Calculated properties

Experiment gives SiB3 (Imma) a density of 2.52 g/cm³ (orthorhombic). β-triboron silicide was studied in DFT (r2SCAN), where its ρ_calc equals 2.47 g/cm^3, its energy relative to the most stable decomposition products equals -43 meV per atom and its cohesive energy equals 5.85 eV atom⁻¹.

Within DFT (r2SCAN), SeSi₃Ti₂ in Cmcm is found to have a ρ_calc of 4.70 g/cm^3, an energy relative to the most stable decomposition products of 4 meV per atom, a cohesive energy of 5.06 eV atom⁻¹ and a D(E_F) of 0.20 per eV per atom.

CsGe₁₀La₄Ni₉Zn in Cc was studied in DFT (r2SCAN), where its ρ_calc equals 7.10 g/cm^3, its energy relative to the most stable decomposition products equals 45 meV per atom, its cohesive energy equals 4.52 eV atom⁻¹ and its D(E_F) equals 0.51 per eV per atom.

Within DFT (r2SCAN), TiTlV₂W₄ in I4/mmm is found to have a ρ_calc of 13.59 g/cm^3, an energy relative to the most stable decomposition products of 60 meV per atom, a cohesive energy of 6.02 eV atom⁻¹ and a D(E_F) of 0.55 per eV per atom.

In the lab, Cu3P (P63cm) shows a density of 7.147 g/cm³. Within DFT (r2SCAN), Cu₃P (cuprous phosphide) in I-43d is found to have a ρ_calc of 7.23 g/cm^3, an energy relative to the most stable decomposition products of 10 meV per atom, a cohesive energy of 3.85 eV atom⁻¹ and a D(E_F) of 0.20 per eV per atom.

Pt₅U in F-43m was studied in DFT (r2SCAN), where its ρ_calc equals 19.38 g/cm^3, its energy relative to the most stable decomposition products equals -10 meV per atom, its cohesive energy equals 6.27 eV atom⁻¹ and its D(E_F) equals 0.46 per eV per atom.

IrO₈ScV₂ in Pnnm was studied in r2SCAN+U, where its ρ_calc equals 5.17 g/cm^3.

Cs₂FO₄SrTa in Cmcm was studied in DFT (r2SCAN), where its ρ_calc equals 5.36 g/cm^3 and its cohesive energy equals 5.56 eV atom⁻¹.

Li5GaGe2O8 in P21 was studied in DFT (r2SCAN), where its ρ_calc equals 3.63 g/cm^3, its energy relative to the most stable decomposition products equals 20 meV per atom and its cohesive energy equals 4.71 eV atom⁻¹.

AlCsGePd₂ in P4/nmm was studied in r2SCAN+rVV10, where its ρ_calc equals 6.55 g/cm^3, its energy relative to the most stable decomposition products equals 95 meV per atom, its cohesive energy equals 4.03 eV atom⁻¹ and its D(E_F) equals 0.56 per eV per atom.

Within DFT (r2SCAN), CsN₃₆Nb₅Si₁₈W₄ in Cm is found to have a ρ_calc of 4.47 g/cm^3, an energy relative to the most stable decomposition products of 38 meV per atom, a cohesive energy of 6.17 eV atom⁻¹ and a D(E_F) of 0.10 per eV per atom.

Na2Li4Mg10O13 in R-3m was studied in r2SCAN+rVV10, where its ρ_calc equals 3.04 g/cm^3, its energy relative to the most stable decomposition products equals 74 meV per atom, its cohesive energy equals 4.78 eV atom⁻¹ and its D(E_F) equals 0.13 per eV per atom.